Within r2SCAN+rVV10, a gain peak (mostly the As-H stretch of AsH2 bonded to Ge; the higher in wavenumber of 2 such) in the infrared difference spectrum (after less before, reacting groups only, field normal to the surface, 20 cm-1 line width) of the step AsH3(g) → AsH2* + H* (at neighbouring atoms of two dimers in one row (bare Ge and bare Ge)) on clean 2×1-reconstructed Si(001) surface (2.4 nm² per periodic cell) (remark: not checked against measurements; this method's intensities are noisy on Si and Ge, and weak ones by twofold or more; the product may have lower forms) is found to have an infrared intensity gained (per cell, as that of one line of the same height) of 4.4 km/mol. A gain peak (mostly the rock of CH3 bonded to N; the lower in wavenumber of 2 such) in the infrared difference spectrum (after less before, reacting groups only, field normal to the surface, 20 cm-1 line width) of the step O-H* + SiMe2(NMe2)2 → O-SiMe(NMe2)2* + CH4 on amorphous SiO2 with 4.1 OH per nm² (1.5 nm² cell) was studied in r2SCAN+rVV10 (remark: not checked against measurements; one small patch, and a learned potential made the glass; the product may have lower forms), where its infrared intensity gained (per cell, as that of one line of the same height) equals 140 km/mol.